Relaxed structures from a DFT study of Mn at the Σ5 (001) twist grain boundary in bcc Mo

They can include metastable forms and reference structures, such as a clean host or a free molecule. Learned potentials proposed many of the starting structures, and made any amorphous part.

A periodic cell (MnMo163, net moment 2.2 μB), relaxed in r2SCAN with the first 32 atoms held:
164
Lattice="9.9636 0 0 0 9.9636 0 -1.9842 1.9842 26.1971" pbc="T T T"
Mo 8.542 0.077 0
Mo 5.398 1.915 0
Mo 3.56 5.059 0
Mo 0.416 6.897 0
Mo 2.547 2.244 0.391
Mo 6.412 4.729 0.389
Mo 7.529 7.226 0.391
Mo 1.431 9.711 0.389
Mo 3.637 0.346 1.726
Mo 0.344 1.646 1.73
Mo 8.619 5.328 1.726
Mo 5.326 6.629 1.73
Mo 7.367 2.426 1.924
Mo 4.48 3.487 1.946
Mo 1.596 4.55 1.923
Mo 2.384 7.408 1.924
Mo 9.462 8.469 1.946
Mo 6.578 9.532 1.923
Mo 4.986 2.981 24.251
Mo 1.066 5.079 24.274
Mo 3.925 5.868 24.273
Mo 0.004 7.963 24.251
Mo 6.049 10.062 24.274
Mo -1.057 10.85 24.273
Mo 1.845 2.138 24.471
Mo -1.837 3.827 24.467
Mo 6.827 7.12 24.471
Mo 3.145 8.81 24.467
Mo 6.228 4.914 25.808
Mo -1.239 6.03 25.807
Mo 1.246 9.896 25.808
Mo 3.743 11.012 25.807
Mo 8.489 0.494 3.421
Mo 5.458 1.497 3.417
Mo 2.484 2.453 3.402
Mo 9.464 3.486 3.413
Mo 6.48 4.522 3.398
Mo 3.506 5.477 3.42
Mo 0.475 6.48 3.416
Mo 7.466 7.435 3.404
Mo 4.482 8.468 3.412
Mo 1.499 9.503 3.4
Mo 0.494 1.504 4.949
Mo 8.471 5.469 4.95
Mo 5.477 6.486 4.949
Mo 3.488 0.488 4.951
Mo 7.469 2.49 4.988
Mo 4.485 3.486 5.002
Mo 1.5 4.483 4.996
Mo 2.488 7.472 4.992
Mo 9.468 8.468 5.006
Mo 6.481 9.464 4.998
Mo 6.475 4.487 6.545
Mo 4.487 8.468 6.55
Mo 1.493 9.468 6.549
Mo 5.478 1.495 6.559
Mo 2.492 2.489 6.553
Mo -0.495 3.486 6.553
Mo 3.49 5.476 6.564
Mo 0.496 6.477 6.558
Mo 7.474 7.473 6.558
Mo 8.473 10.456 6.562
Mo 0.498 1.495 8.107
Mo 7.473 2.488 8.115
Mo 8.465 5.478 8.111
Mo 5.48 6.475 8.104
Mo 2.497 7.472 8.122
Mo 3.484 10.461 8.114
Mo 4.485 3.476 8.154
Mo 1.496 4.492 8.157
Mo -0.491 8.457 8.164
Mo 6.478 9.473 8.16
Mo 5.476 1.497 9.699
Mo 2.497 2.525 9.702
Mo -0.47 3.481 9.692
Mo 6.457 4.481 9.683
Mo 3.486 5.433 9.72
Mo 0.504 6.467 9.697
Mo 7.484 7.508 9.708
Mo 4.51 8.462 9.691
Mo 1.478 9.466 9.692
Mo 8.465 10.42 9.708
Mo 0.516 1.509 11.172
Mo 7.577 2.549 11.173
Mo 8.37 5.405 11.177
Mo 5.479 6.465 11.163
Mo 2.622 7.522 11.2
Mo 3.379 10.395 11.189
Mo 4.607 3.364 11.367
Mo 1.375 4.651 11.388
Mo -0.322 8.309 11.382
Mo 6.312 9.62 11.382
Mo 2.448 2.776 12.72
Mn 3.589 5.275 12.683
Mo 7.429 7.723 12.703
Mo 8.528 10.213 12.705
Mo -0.452 3.096 13.063
Mo 6.399 4.9 13.077
Mo 4.591 7.983 13.12
Mo 1.398 9.909 13.132
Mo 6.719 2.057 13.484
Mo -0.748 5.918 13.485
Mo 1.766 7.017 13.474
Mo 4.238 10.909 13.481
Mo 4.819 3.158 14.807
Mo 1.147 4.827 14.816
Mo -0.128 8.108 14.827
Mo 6.129 9.805 14.814
Mo 1.928 1.881 15.005
Mo 7.966 3.985 15.035
Mo 4.029 6.059 14.99
Mo 6.919 6.874 15.02
Mo 2.993 8.96 15.02
Mo -0.935 11.059 15.02
Mo 6.935 1.986 16.484
Mo -0.003 3.008 16.502
Mo 2.988 3.981 16.501
Mo 5.974 4.965 16.502
Mo -0.957 5.98 16.492
Mo 1.965 6.963 16.491
Mo 4.975 7.98 16.495
Mo 7.972 8.962 16.498
Mo 1.003 9.94 16.507
Mo 4.026 10.96 16.487
Mo 4.973 2.99 18.031
Mo 1.007 4.976 18.042
Mo -0.008 7.969 18.037
Mo 5.99 9.958 18.037
Mo 1.995 1.983 18.084
Mo 7.971 3.981 18.093
Mo 3.987 5.978 18.076
Mo 6.974 6.965 18.087
Mo 2.993 8.961 18.088
Mo -0.994 10.959 18.078
Mo 6.973 1.99 19.632
Mo 0.001 2.986 19.644
Mo 2.991 3.978 19.64
Mo 5.982 4.975 19.65
Mo -0.995 5.974 19.643
Mo 1.993 6.972 19.636
Mo 4.985 7.97 19.642
Mo 7.974 8.961 19.637
Mo 3.988 10.956 19.641
Mo 1.003 9.956 19.651
Mo 1.987 1.989 21.246
Mo 4.984 2.985 21.19
Mo 7.984 3.977 21.249
Mo 0.999 4.982 21.2
Mo 3.988 5.97 21.206
Mo 6.968 6.971 21.246
Mo 0.004 7.967 21.192
Mo 3.003 8.959 21.248
Mo 5.981 9.963 21.198
Mo -0.995 10.951 21.205
Mo 6.975 2.007 22.776
Mo 0.003 2.983 22.785
Mo 2.996 3.957 22.781
Mo 6.019 4.981 22.798
Mo -1.031 5.967 22.794
Mo 1.994 6.988 22.777
Mo 4.986 7.965 22.784
Mo 7.978 8.94 22.781
Mo 1.038 9.962 22.797
Mo 3.953 10.948 22.794

A periodic cell (MnMo163, net moment 2.2 μB), relaxed in r2SCAN with the first 32 atoms held:
164
Lattice="9.9636 0 0 0 9.9636 0 -1.9842 1.9842 26.1971" pbc="T T T"
Mo 8.542 0.077 0
Mo 5.398 1.915 0
Mo 3.56 5.059 0
Mo 0.416 6.897 0
Mo 2.547 2.244 0.391
Mo 6.412 4.729 0.389
Mo 7.529 7.226 0.391
Mo 1.431 9.711 0.389
Mo 3.637 0.346 1.726
Mo 0.344 1.646 1.73
Mo 8.619 5.328 1.726
Mo 5.326 6.629 1.73
Mo 7.367 2.426 1.924
Mo 4.48 3.487 1.946
Mo 1.596 4.55 1.923
Mo 2.384 7.408 1.924
Mo 9.462 8.469 1.946
Mo 6.578 9.532 1.923
Mo 4.986 2.981 24.251
Mo 1.066 5.079 24.274
Mo 3.925 5.868 24.273
Mo 0.004 7.963 24.251
Mo 6.049 10.062 24.274
Mo -1.057 10.85 24.273
Mo 1.845 2.138 24.471
Mo -1.837 3.827 24.467
Mo 6.827 7.12 24.471
Mo 3.145 8.81 24.467
Mo 6.228 4.914 25.808
Mo -1.239 6.03 25.807
Mo 1.246 9.896 25.808
Mo 3.743 11.012 25.807
Mo 8.487 0.494 3.422
Mo 5.456 1.497 3.416
Mo 2.483 2.453 3.402
Mo 9.462 3.486 3.412
Mo 6.478 4.522 3.399
Mo 3.505 5.477 3.421
Mo 0.474 6.48 3.417
Mo 7.464 7.435 3.402
Mo 4.48 8.468 3.415
Mo 1.497 9.504 3.398
Mo 0.493 1.504 4.949
Mo 8.469 5.47 4.949
Mo 5.475 6.486 4.949
Mo 3.486 0.487 4.952
Mo 7.466 2.49 4.99
Mo 4.482 3.485 5.004
Mo 1.497 4.482 4.994
Mo 2.485 7.472 4.99
Mo 9.464 8.467 5.005
Mo 6.478 9.464 4.998
Mo 9.465 3.485 6.55
Mo 6.47 4.486 6.547
Mo 1.489 9.467 6.545
Mo 5.474 1.493 6.558
Mo 2.488 2.489 6.557
Mo 3.487 5.476 6.56
Mo 0.492 6.475 6.559
Mo 7.469 7.472 6.554
Mo 4.483 8.468 6.555
Mo 8.469 10.455 6.566
Mo 0.492 1.494 8.104
Mo 7.473 2.491 8.117
Mo 8.465 5.48 8.109
Mo 5.475 6.474 8.107
Mo 2.491 7.471 8.121
Mo 3.478 10.46 8.116
Mo 4.482 3.475 8.158
Mo 1.493 4.49 8.152
Mo -0.499 8.458 8.163
Mo 6.469 9.473 8.161
Mo 5.474 1.501 9.697
Mo 2.493 2.532 9.717
Mo -0.478 3.486 9.689
Mo 6.45 4.486 9.687
Mo 3.481 5.441 9.706
Mo 0.502 6.471 9.699
Mo 7.476 7.51 9.704
Mo 4.501 8.465 9.698
Mo 1.469 9.469 9.686
Mo 8.457 10.422 9.712
Mo 0.5 1.502 11.163
Mo 7.572 2.56 11.174
Mo 8.365 5.416 11.176
Mo 5.463 6.458 11.173
Mo 2.599 7.533 11.186
Mo 3.357 10.407 11.202
Mo 4.604 3.315 11.384
Mo 1.374 4.602 11.37
Mo -0.333 8.31 11.379
Mo 6.304 9.62 11.384
Mn 2.392 2.69 12.681
Mo 3.534 5.19 12.722
Mo 7.417 7.716 12.703
Mo 8.517 10.207 12.707
Mo -0.418 3.067 13.075
Mo 6.437 4.869 13.064
Mo 4.581 8.026 13.125
Mo 1.39 9.947 13.124
Mo 6.733 2.049 13.482
Mo -0.733 5.91 13.487
Mo 1.747 7.021 13.477
Mo 4.218 10.915 13.478
Mo 4.839 3.137 14.82
Mo 1.168 4.803 14.802
Mo -0.143 8.121 14.82
Mo 6.114 9.818 14.823
Mo 1.955 1.905 14.99
Mo 7.983 3.98 15.036
Mo 4.058 6.083 15.005
Mo 6.92 6.867 15.018
Mo 2.993 8.969 15.021
Mo -0.933 11.053 15.021
Mo 6.942 1.983 16.488
Mo 0.011 2.998 16.497
Mo 2.998 3.982 16.501
Mo 5.989 4.956 16.508
Mo -0.95 5.978 16.488
Mo 1.96 6.966 16.483
Mo 4.983 7.987 16.502
Mo 7.978 8.965 16.498
Mo 1.011 9.947 16.5
Mo 4.021 10.964 16.495
Mo 4.978 2.988 18.039
Mo 1.011 4.974 18.034
Mo -0.006 7.969 18.034
Mo 5.992 9.958 18.04
Mo 2 1.982 18.084
Mo 7.978 3.978 18.093
Mo 3.992 5.977 18.076
Mo 6.981 6.965 18.086
Mo 2.993 8.962 18.088
Mo -0.987 10.958 18.08
Mo 6.978 1.989 19.635
Mo 0.006 2.985 19.644
Mo 2.995 3.977 19.64
Mo -0.99 5.973 19.641
Mo 1.995 6.971 19.632
Mo 4.986 7.968 19.645
Mo 7.977 8.958 19.637
Mo 1.005 9.954 19.648
Mo 3.991 10.954 19.645
Mo 5.988 4.974 19.65
Mo 1.989 1.987 21.246
Mo 4.987 2.984 21.192
Mo 7.988 3.976 21.249
Mo 1.002 4.981 21.197
Mo 3.99 5.969 21.206
Mo 6.971 6.97 21.245
Mo 0.006 7.966 21.191
Mo 3.006 8.958 21.248
Mo 5.983 9.963 21.199
Mo -0.991 10.95 21.206
Mo 6.977 2.006 22.776
Mo 0.005 2.983 22.785
Mo 2.997 3.958 22.781
Mo 6.021 4.981 22.798
Mo -1.028 5.967 22.794
Mo 1.995 6.988 22.776
Mo 4.987 7.965 22.785
Mo 7.979 8.94 22.781
Mo 1.04 9.962 22.797
Mo 3.953 10.948 22.795

A periodic cell (MnMo163, net moment 2.6 μB), relaxed in r2SCAN with the first 32 atoms held:
164
Lattice="9.9636 0 0 0 9.9636 0 -1.9842 1.9842 26.1971" pbc="T T T"
Mo 8.542 0.077 0
Mo 5.398 1.915 0
Mo 3.56 5.059 0
Mo 0.416 6.897 0
Mo 2.547 2.244 0.391
Mo 6.412 4.729 0.389
Mo 7.529 7.226 0.391
Mo 1.431 9.711 0.389
Mo 3.637 0.346 1.726
Mo 0.344 1.646 1.73
Mo 8.619 5.328 1.726
Mo 5.326 6.629 1.73
Mo 7.367 2.426 1.924
Mo 4.48 3.487 1.946
Mo 1.596 4.55 1.923
Mo 2.384 7.408 1.924
Mo 9.462 8.469 1.946
Mo 6.578 9.532 1.923
Mo 4.986 2.981 24.251
Mo 1.066 5.079 24.274
Mo 3.925 5.868 24.273
Mo 0.004 7.963 24.251
Mo 6.049 10.062 24.274
Mo -1.057 10.85 24.273
Mo 1.845 2.138 24.471
Mo -1.837 3.827 24.467
Mo 6.827 7.12 24.471
Mo 3.145 8.81 24.467
Mo 6.228 4.914 25.808
Mo -1.239 6.03 25.807
Mo 1.246 9.896 25.808
Mo 3.743 11.012 25.807
Mo 8.486 0.494 3.42
Mo 5.456 1.496 3.413
Mo 2.483 2.452 3.402
Mo 9.462 3.485 3.41
Mo 6.477 4.52 3.398
Mo 3.505 5.476 3.418
Mo 0.474 6.478 3.412
Mo 7.464 7.434 3.402
Mo 4.48 8.467 3.411
Mo 1.496 9.502 3.397
Mo 3.483 0.487 4.949
Mo 0.49 1.502 4.949
Mo 8.467 5.468 4.95
Mo 5.473 6.484 4.946
Mo 7.465 2.487 4.987
Mo 4.482 3.485 5.006
Mo 1.495 4.48 4.994
Mo 2.484 7.47 4.995
Mo 9.462 8.465 5.004
Mo 6.475 9.462 5
Mo 9.462 3.486 6.546
Mo 6.466 4.484 6.543
Mo 0.49 6.474 6.545
Mo 4.482 8.464 6.547
Mo 1.489 9.465 6.541
Mo 5.471 1.488 6.552
Mo 2.486 2.489 6.556
Mo 3.484 5.472 6.556
Mo 7.468 7.472 6.557
Mo 8.47 10.454 6.563
Mo 0.489 1.491 8.095
Mo 7.47 2.485 8.11
Mo 8.453 5.477 8.104
Mo 5.473 6.476 8.096
Mo 2.493 7.466 8.139
Mo 3.475 10.455 8.109
Mo 4.48 3.471 8.161
Mo 1.484 4.485 8.153
Mo -0.501 8.456 8.165
Mo 6.468 9.469 8.163
Mo 5.462 1.489 9.679
Mo 2.494 2.518 9.718
Mo -0.484 3.481 9.681
Mo 6.45 4.485 9.678
Mo 3.466 5.425 9.702
Mo 0.486 6.47 9.655
Mo 7.48 7.514 9.723
Mo 4.494 8.464 9.678
Mo 1.47 9.451 9.672
Mo 8.447 10.406 9.722
Mo 0.488 1.495 11.136
Mo 5.446 6.473 11.138
Mn 2.576 7.51 11.149
Mo 7.569 2.553 11.166
Mo 8.344 5.403 11.181
Mo 3.348 10.347 11.19
Mo 4.668 3.308 11.393
Mo 1.3 4.699 11.386
Mo -0.219 8.268 11.417
Mo 6.244 9.638 11.4
Mo 2.426 2.771 12.671
Mo 3.529 5.241 12.672
Mo 7.446 7.738 12.657
Mo 8.51 10.184 12.668
Mo -0.366 3.003 13.132
Mo 6.368 4.966 13.124
Mo 4.745 7.926 13.237
Mo 1.293 10.013 13.204
Mo 6.752 2.06 13.474
Mo -0.748 5.922 13.474
Mo 1.807 7.054 13.474
Mo 4.2 10.921 13.466
Mo 4.853 3.128 14.823
Mo 1.151 4.865 14.81
Mo -0.103 8.093 14.821
Mo 6.107 9.838 14.815
Mo 1.946 1.915 15.018
Mo 7.987 3.988 15.019
Mo 4.063 6.064 15.024
Mo 6.952 6.889 15.018
Mo 3.004 8.972 14.981
Mo -0.939 11.047 15.015
Mo 6.949 1.993 16.492
Mo 0.003 3.007 16.503
Mo 3 3.988 16.498
Mo 6.002 4.965 16.509
Mo -0.947 5.98 16.5
Mo 1.976 6.979 16.489
Mo 4.988 7.99 16.508
Mo 7.982 8.968 16.488
Mo 1.014 9.946 16.508
Mo 4.029 10.959 16.493
Mo 4.981 2.99 18.039
Mo 1.016 4.981 18.041
Mo 0.001 7.975 18.04
Mo 5.999 9.962 18.041
Mo 2.003 1.987 18.088
Mo 7.981 3.982 18.092
Mo 3.997 5.981 18.083
Mo 6.986 6.97 18.087
Mo 3 8.966 18.08
Mo -0.983 10.961 18.079
Mo 6.979 1.992 19.637
Mo 0.008 2.989 19.646
Mo 2.998 3.981 19.641
Mo -0.986 5.977 19.646
Mo 2 6.976 19.635
Mo 4.99 7.971 19.648
Mo 7.98 8.962 19.637
Mo 3.994 10.958 19.643
Mo 5.991 4.978 19.652
Mo 1.009 9.959 19.652
Mo 1.992 1.99 21.247
Mo 4.99 2.986 21.192
Mo 7.99 3.979 21.249
Mo 1.005 4.983 21.199
Mo 3.993 5.971 21.207
Mo 6.973 6.972 21.247
Mo 0.008 7.968 21.193
Mo 3.008 8.961 21.247
Mo 5.987 9.965 21.199
Mo -0.989 10.953 21.206
Mo 6.978 2.007 22.778
Mo 0.007 2.984 22.786
Mo 2.999 3.959 22.783
Mo 6.022 4.981 22.799
Mo -1.027 5.968 22.796
Mo 1.996 6.989 22.777
Mo 4.988 7.966 22.787
Mo 7.981 8.941 22.782
Mo 1.041 9.963 22.799
Mo 3.955 10.95 22.795

A periodic cell (MnMo163, net moment 2.7 μB), relaxed in r2SCAN with the first 32 atoms held:
164
Lattice="9.9636 0 0 0 9.9636 0 -1.9842 1.9842 26.1971" pbc="T T T"
Mo 8.542 0.077 0
Mo 5.398 1.915 0
Mo 3.56 5.059 0
Mo 0.416 6.897 0
Mo 2.547 2.244 0.391
Mo 6.412 4.729 0.389
Mo 7.529 7.226 0.391
Mo 1.431 9.711 0.389
Mo 3.637 0.346 1.726
Mo 0.344 1.646 1.73
Mo 8.619 5.328 1.726
Mo 5.326 6.629 1.73
Mo 7.367 2.426 1.924
Mo 4.48 3.487 1.946
Mo 1.596 4.55 1.923
Mo 2.384 7.408 1.924
Mo 9.462 8.469 1.946
Mo 6.578 9.532 1.923
Mo 4.986 2.981 24.251
Mo 1.066 5.079 24.274
Mo 3.925 5.868 24.273
Mo 0.004 7.963 24.251
Mo 6.049 10.062 24.274
Mo -1.057 10.85 24.273
Mo 1.845 2.138 24.471
Mo -1.837 3.827 24.467
Mo 6.827 7.12 24.471
Mo 3.145 8.81 24.467
Mo 6.228 4.914 25.808
Mo -1.239 6.03 25.807
Mo 1.246 9.896 25.808
Mo 3.743 11.012 25.807
Mo 8.489 0.495 3.421
Mo 5.458 1.497 3.412
Mo 2.486 2.453 3.399
Mo 9.466 3.488 3.41
Mo 6.481 4.522 3.396
Mo 3.507 5.478 3.42
Mo 0.477 6.48 3.414
Mo 7.468 7.436 3.401
Mo 4.484 8.469 3.41
Mo 1.5 9.503 3.398
Mo 0.497 1.505 4.946
Mo 8.472 5.471 4.948
Mo 5.479 6.488 4.948
Mo 3.49 0.49 4.955
Mo 7.471 2.49 4.99
Mo 4.487 3.487 5.001
Mo 1.501 4.483 4.999
Mo 2.491 7.473 4.989
Mo 9.471 8.468 5.008
Mo 6.483 9.464 4.997
Mo 5.48 1.494 6.545
Mo 2.495 2.492 6.547
Mo -0.489 3.487 6.548
Mo 6.478 4.484 6.541
Mo 4.488 8.469 6.546
Mo 1.495 9.472 6.542
Mo 3.494 5.476 6.563
Mo 0.5 6.482 6.552
Mo 7.474 7.473 6.555
Mo 8.475 10.456 6.565
Mo 0.501 1.493 8.095
Mo 7.486 2.49 8.111
Mo 8.47 5.482 8.103
Mo 5.484 6.478 8.095
Mo 2.501 7.475 8.116
Mo 3.484 10.464 8.133
Mo 4.495 3.48 8.155
Mo 1.498 4.494 8.158
Mo -0.489 8.459 8.165
Mo 6.48 9.472 8.163
Mo 5.493 1.498 9.656
Mo 2.511 2.54 9.698
Mo -0.47 3.482 9.684
Mo 6.464 4.486 9.675
Mo 3.486 5.448 9.719
Mo 0.516 6.478 9.68
Mo 7.495 7.522 9.717
Mo 4.51 8.479 9.679
Mo 1.485 9.466 9.672
Mo 8.462 10.414 9.726
Mo 0.535 1.494 11.138
Mo 5.492 6.47 11.137
Mo 7.597 2.562 11.178
Mo 8.372 5.411 11.169
Mo 2.629 7.576 11.185
Mn 3.4 10.417 11.153
Mo 4.674 3.271 11.38
Mo 1.316 4.655 11.394
Mo -0.266 8.294 11.398
Mo 6.204 9.658 11.416
Mo 2.451 2.723 12.673
Mo 3.555 5.196 12.677
Mo 7.435 7.744 12.669
Mo 8.498 10.193 12.661
Mo -0.389 3.006 13.117
Mo 6.356 4.96 13.129
Mo 4.686 7.921 13.194
Mo 1.235 10.004 13.245
Mo 6.733 2.046 13.473
Mo -0.763 5.907 13.476
Mo 1.786 7.01 13.464
Mo 4.182 10.878 13.477
Mo 4.834 3.1 14.814
Mo 1.135 4.834 14.819
Mo -0.123 8.091 14.819
Mo 6.089 9.833 14.817
Mo 1.922 1.899 15.025
Mo 7.963 3.979 15.021
Mo 4.042 6.05 15.018
Mo 6.924 6.879 15.015
Mo 2.982 8.958 14.981
Mo -0.966 11.039 15.02
Mo 6.932 1.984 16.495
Mo -0.017 2.999 16.505
Mo 2.985 3.976 16.499
Mo 5.982 4.957 16.509
Mo -0.964 5.972 16.496
Mo 1.956 6.969 16.488
Mo 4.971 7.983 16.503
Mo 7.967 8.959 16.489
Mo 0.996 9.938 16.514
Mo 4.01 10.95 16.494
Mo 4.969 2.983 18.038
Mo 1.003 4.975 18.041
Mo -0.014 7.966 18.038
Mo 5.984 9.953 18.043
Mo 1.99 1.979 18.091
Mo 7.968 3.978 18.093
Mo 3.984 5.973 18.08
Mo 6.971 6.963 18.086
Mo 2.985 8.957 18.081
Mo -0.998 10.954 18.081
Mo 6.969 1.986 19.638
Mo -0.002 2.982 19.646
Mo 2.988 3.974 19.641
Mo -0.996 5.972 19.646
Mo 1.99 6.969 19.634
Mo 4.98 7.965 19.646
Mo 7.969 8.957 19.638
Mo 3.984 10.951 19.644
Mo 5.981 4.972 19.652
Mo 0.999 9.952 19.654
Mo 1.984 1.986 21.248
Mo 4.982 2.982 21.192
Mo 7.982 3.975 21.249
Mo 0.997 4.979 21.2
Mo 3.985 5.967 21.206
Mo 6.966 6.968 21.246
Mo 0 7.964 21.193
Mo 3.001 8.956 21.247
Mo 5.979 9.961 21.201
Mo -0.997 10.949 21.207
Mo 6.974 2.005 22.778
Mo 0.003 2.981 22.787
Mo 2.995 3.957 22.783
Mo 6.019 4.979 22.799
Mo -1.031 5.965 22.797
Mo 1.992 6.987 22.777
Mo 4.984 7.963 22.786
Mo 7.976 8.938 22.782
Mo 1.037 9.96 22.799
Mo 3.951 10.947 22.795

A periodic cell (MnMo163, net moment 2.5 μB), relaxed in r2SCAN with the first 32 atoms held:
164
Lattice="9.9636 0 0 0 9.9636 0 -1.9842 1.9842 26.1971" pbc="T T T"
Mo 8.542 0.077 0
Mo 5.398 1.915 0
Mo 3.56 5.059 0
Mo 0.416 6.897 0
Mo 2.547 2.244 0.391
Mo 6.412 4.729 0.389
Mo 7.529 7.226 0.391
Mo 1.431 9.711 0.389
Mo 3.637 0.346 1.726
Mo 0.344 1.646 1.73
Mo 8.619 5.328 1.726
Mo 5.326 6.629 1.73
Mo 7.367 2.426 1.924
Mo 4.48 3.487 1.946
Mo 1.596 4.55 1.923
Mo 2.384 7.408 1.924
Mo 9.462 8.469 1.946
Mo 6.578 9.532 1.923
Mo 4.986 2.981 24.251
Mo 1.066 5.079 24.274
Mo 3.925 5.868 24.273
Mo 0.004 7.963 24.251
Mo 6.049 10.062 24.274
Mo -1.057 10.85 24.273
Mo 1.845 2.138 24.471
Mo -1.837 3.827 24.467
Mo 6.827 7.12 24.471
Mo 3.145 8.81 24.467
Mo 6.228 4.914 25.808
Mo -1.239 6.03 25.807
Mo 1.246 9.896 25.808
Mo 3.743 11.012 25.807
Mo 8.488 0.494 3.421
Mo 5.457 1.496 3.415
Mo 2.484 2.453 3.402
Mo 9.464 3.485 3.412
Mo 6.48 4.521 3.398
Mo 3.506 5.475 3.418
Mo 0.475 6.479 3.415
Mo 7.466 7.435 3.4
Mo 4.481 8.467 3.412
Mo 1.497 9.503 3.398
Mo 5.475 6.485 4.946
Mo 3.487 0.488 4.95
Mo 0.494 1.503 4.957
Mo 7.469 2.488 4.99
Mo 4.483 3.485 5.006
Mo 1.498 4.48 4.997
Mo 8.469 5.468 4.951
Mo 2.486 7.472 4.991
Mo 9.465 8.467 5.004
Mo 6.481 9.463 4.999
Mo -0.493 3.483 6.547
Mo 6.476 4.483 6.546
Mo 1.489 9.468 6.542
Mo 5.477 1.493 6.555
Mo 2.49 2.488 6.555
Mo 3.491 5.47 6.561
Mo 0.494 6.475 6.554
Mo 7.47 7.474 6.553
Mo 4.483 8.468 6.551
Mo 8.472 10.456 6.563
Mo 0.496 1.492 8.138
Mo 7.481 2.486 8.118
Mo 8.461 5.477 8.106
Mo 5.478 6.474 8.099
Mo 2.497 7.47 8.113
Mo 3.477 10.46 8.112
Mo 4.491 3.474 8.161
Mo 1.493 4.491 8.159
Mo -0.497 8.454 8.161
Mo 6.47 9.47 8.159
Mo 5.481 1.491 9.683
Mo 2.507 2.531 9.708
Mo -0.474 3.49 9.672
Mo 6.462 4.474 9.685
Mo 3.481 5.434 9.71
Mo 0.498 6.473 9.676
Mo 7.48 7.51 9.707
Mo 4.5 8.471 9.692
Mo 1.471 9.455 9.666
Mo 8.453 10.411 9.712
Mn 0.5 1.491 11.102
Mo 5.481 6.472 11.143
Mo 7.639 2.544 11.174
Mo 8.362 5.403 11.18
Mo 2.598 7.538 11.176
Mo 3.322 10.399 11.176
Mo 4.69 3.308 11.39
Mo 1.299 4.649 11.386
Mo -0.3 8.294 11.385
Mo 6.273 9.636 11.393
Mo 2.42 2.739 12.65
Mo 3.537 5.203 12.685
Mo 7.426 7.741 12.683
Mo 8.543 10.205 12.651
Mo -0.309 2.983 13.18
Mo 6.338 4.969 13.153
Mo 4.63 7.974 13.15
Mo 1.306 9.965 13.187
Mo 6.76 2.045 13.462
Mo -0.766 5.917 13.475
Mo 1.771 7.028 13.473
Mo 4.208 10.901 13.464
Mo 4.851 3.108 14.82
Mo 1.136 4.834 14.813
Mo -0.131 8.105 14.817
Mo 6.117 9.833 14.816
Mo 1.938 1.897 15.005
Mo 7.976 3.976 15.004
Mo 4.045 6.064 15.017
Mo 6.923 6.877 15.017
Mo 2.993 8.968 15.003
Mo -0.936 11.043 15.006
Mo 6.946 1.983 16.487
Mo -0.004 3.002 16.505
Mo 2.993 3.979 16.494
Mo 5.988 4.955 16.506
Mo -0.957 5.972 16.492
Mo 1.961 6.97 16.488
Mo 4.98 7.987 16.5
Mo 7.975 8.961 16.494
Mo 1.008 9.94 16.51
Mo 4.022 10.958 16.491
Mo 4.976 2.985 18.038
Mo 1.01 4.974 18.039
Mo -0.007 7.967 18.036
Mo 5.99 9.956 18.04
Mo 1.997 1.981 18.084
Mo 7.975 3.978 18.087
Mo 3.992 5.973 18.078
Mo 6.978 6.965 18.086
Mo 2.993 8.959 18.086
Mo -0.99 10.956 18.076
Mo 6.976 1.987 19.634
Mo 0.003 2.984 19.646
Mo 2.993 3.976 19.638
Mo -0.992 5.971 19.642
Mo 1.994 6.97 19.634
Mo 4.985 7.967 19.645
Mo 7.976 8.957 19.638
Mo 3.99 10.954 19.643
Mo 5.986 4.972 19.651
Mo 1.005 9.954 19.652
Mo 1.988 1.987 21.245
Mo 4.986 2.983 21.192
Mo 7.986 3.976 21.248
Mo 1.001 4.98 21.198
Mo 3.989 5.968 21.205
Mo 6.97 6.969 21.245
Mo 0.004 7.965 21.191
Mo 3.004 8.957 21.247
Mo 5.982 9.962 21.199
Mo -0.993 10.95 21.205
Mo 6.976 2.006 22.777
Mo 0.004 2.982 22.785
Mo 2.996 3.957 22.782
Mo 6.021 4.979 22.798
Mo -1.029 5.966 22.795
Mo 1.994 6.987 22.777
Mo 4.986 7.964 22.786
Mo 7.979 8.939 22.782
Mo 1.039 9.961 22.798
Mo 3.953 10.948 22.795
